Formula; Space group; Method; Result; observed
tetragonal Ca2O6SnTi; No. 123; rigid-ion Morse (force field); "modulus of rigidity (Hill average) 99.32 GPa; aggregate Young's modulus Y (VRH) 248.6 GPa; stiffness matrix element C11 301.7 GPa; stiffness matrix element C12 96.33 GPa; stiffness matrix element C13 98.90 GPa; stiffness matrix element C33 308.7 GPa"; -
cubic double perovskite Ba2BiO6Sb; -; PBE; "modulus of rigidity (Hill average) 58.82 GPa; aggregate Young's modulus Y (VRH) 151.5 GPa; stiffness matrix element C11 230.3 GPa; stiffness matrix element C12 63.30 GPa; stiffness matrix element C44 46.38 GPa"; -
cubic carbon (C); No. 227; CHGNet 0.3.0 (machine-learned potential); "modulus of rigidity (Hill average) 245.6 GPa; aggregate Young's modulus Y (VRH) 586.1 GPa; stiffness matrix element C11 555.1 GPa; stiffness matrix element C12 200.1 GPa; stiffness matrix element C44 305.3 GPa; VRH Poisson's ratio 0.193"; shear modulus 536 GPa (diamond, treated as isotropic solid), Young's modulus 1100 GPa (diamond, bulk), C11 1076 GPa (diamond, single crystal, 293 K, ultrasonic), C12 125 GPa (diamond, single crystal, 298 K, adiabatic), C44 578 GPa (diamond, single crystal, 298 K), Poisson's ratio 0.07 (diamond, 298 K)
trigonal AlAs3GaIn; No. 156; MACE-MPA-0 (machine-learned potential); "modulus of rigidity (Hill average) 25.78 GPa; aggregate Young's modulus Y (VRH) 67.56 GPa; stiffness matrix element C11 103.0 GPa; stiffness matrix element C12 41.92 GPa; stiffness matrix element C13 32.47 GPa; stiffness matrix element C33 115.0 GPa"; -
cubic Sn3Y; No. 221; PET-MAD-S 1.6 (machine-learned potential); "modulus of rigidity (Hill average) 9.87 GPa; aggregate Young's modulus Y (VRH) 27.95 GPa; stiffness matrix element C11 59.83 GPa; stiffness matrix element C12 53.80 GPa; stiffness matrix element C44 20.59 GPa; VRH Poisson's ratio 0.416"; -
rhombohedral CuNbO3; No. 167; SevenNet-0 (machine-learned potential); "modulus of rigidity (Hill average) 55.59 GPa; aggregate Young's modulus Y (VRH) 152.8 GPa; stiffness matrix element C11 309.6 GPa; stiffness matrix element C12 193.1 GPa; stiffness matrix element C13 156.9 GPa; stiffness matrix element C33 229.5 GPa"; -
Zn6S3SeTe2; P3m1; PET-OMat-S (machine-learned potential); "modulus of rigidity (Hill average) 25.30 GPa; aggregate Young's modulus Y (VRH) 65.70 GPa; stiffness matrix element C11 91.30 GPa; stiffness matrix element C12 42.26 GPa; stiffness matrix element C13 27.63 GPa; stiffness matrix element C33 111.9 GPa"; -
tetragonal Al4Ru3Ti7; No. 99; MACE-MPA-0 (machine-learned potential); "modulus of rigidity (Hill average) 54.49 GPa; aggregate Young's modulus Y (VRH) 143.6 GPa; stiffness matrix element C11 236.5 GPa; stiffness matrix element C12 78.15 GPa; stiffness matrix element C13 115.8 GPa; stiffness matrix element C33 131.0 GPa"; -